Ag₁₁La₃ (Immm, No. 71) by r2SCAN+rVV10 → hyperbolic bandwidth 0.00 eV, chroma √(a*² + b*²) 9, perceptual lightness L* 83, CIELAB red–green component -1, yellowness (b*) 9, minimum plasma frequency over polarization directions 3.01 eV
Sm₃Ge₂Si₂ (Immm, No. 71) by r2SCAN meta-GGA → hyperbolic bandwidth 0.00 eV, chroma √(a*² + b*²) 8, perceptual lightness L* 75, CIELAB red–green component 5, yellowness (b*) 6, minimum plasma frequency over polarization directions 2.22 eV
ZrCu₂Te₃ (C2/m, No. 12) by r2SCAN+rVV10 → hyperbolic bandwidth 0.00 eV, chroma √(a*² + b*²) 2, perceptual lightness L* 69.7, CIELAB red–green component 0.00, yellowness (b*) 2, solar-weighted absorptance of a planar surface 61 %
NbHfN₂ (P4/mmm, No. 123) by r2SCAN meta-GGA → hyperbolic bandwidth 0.00 eV, chroma √(a*² + b*²) 10, perceptual lightness L* 93, CIELAB red–green component -1, yellowness (b*) 10, minimum plasma frequency over polarization directions 8.73 eV
CuRh₅ (P-3m1, No. 164) by r2SCAN meta-GGA → hyperbolic bandwidth 0.00 eV, chroma √(a*² + b*²) 3, perceptual lightness L* 91, CIELAB red–green component 1, yellowness (b*) 3, minimum plasma frequency over polarization directions 6.18 eV
Ba7In3O2 (Cmmm) by r2SCAN meta-GGA → hyperbolic bandwidth 0.00 eV, chroma √(a*² + b*²) 3, perceptual lightness L* 75, CIELAB red–green component -2, yellowness (b*) 3, minimum plasma frequency over polarization directions 1.30 eV
TiNiZn3 (P4/nmm) by r2SCAN meta-GGA → hyperbolic bandwidth 0.00 eV, chroma √(a*² + b*²) 3, perceptual lightness L* 77.6, CIELAB red–green component 1, yellowness (b*) -2, minimum plasma frequency over polarization directions 1.75 eV
AlZn₇Sr₂ (P-4m2, No. 115) by r2SCAN meta-GGA → hyperbolic bandwidth 0.00 eV, chroma √(a*² + b*²) 14, perceptual lightness L* 86.5, CIELAB red–green component -7, yellowness (b*) 12, minimum plasma frequency over polarization directions 4.65 eV